indium gallium zinc oxide (InGaZnO₄) [P2/m, monoclinic], Zn–W defect pair (Zn_Ga–W_In), Ga and Zn ordered in rows, charge 0, spin 1, on the In site with 6 O at a mean 2.19 Å, about Cs symmetry, nucleus: Zn with 4 O at 1.97 to 2.07 Å, part of the defect, 3.62 Å from the atom with the most spin by HSE06 hybrid DFT (remark: sensitive to the k-mesh; the isotropic part lacks core polarization) → ⁶⁷Zn HFC tensor eigenvalue of least magnitude 1.86 MHz, ⁶⁷Zn principal hyperfine coupling constant (intermediate in magnitude) 1.91 MHz, largest-magnitude principal value of the ⁶⁷Zn hyperfine tensor 2.33 MHz
cubic O₃Y₂ [Ia3̄, cubic], substitutional Zn on the Y site (Zn_Y), charge +1, spin 1, on the Y site with 6 O at a mean 2.28 Å, about C2 symmetry, nucleus: Zn with 4 O at 2.00 to 2.17 Å, part of the defect, 2.8 Å from the atom with the most spin by HSE06 hybrid DFT (remark: a lower, rearranged state exists; the isotropic part lacks core polarization) → ⁶⁷Zn HFC tensor eigenvalue of least magnitude -11.5 MHz, ⁶⁷Zn principal hyperfine coupling constant (intermediate in magnitude) -12.1 MHz, largest-magnitude principal value of the ⁶⁷Zn hyperfine tensor -12.8 MHz
α-Al₂O₃ [R3̄c, rhombohedral], Zn–Y defect pair (Zn_Al–Y_Al), charge +1, spin 1, about C1 symmetry, nucleus: Zn with 4 O at 1.87 to 2.05 Å, part of the defect, 2.51 Å from the atom with the most spin by HSE06 hybrid DFT (remark: the isotropic part lacks core polarization) → ⁶⁷Zn HFC tensor eigenvalue of least magnitude -10.5 MHz, ⁶⁷Zn principal hyperfine coupling constant (intermediate in magnitude) -11.0 MHz, largest-magnitude principal value of the ⁶⁷Zn hyperfine tensor -13.2 MHz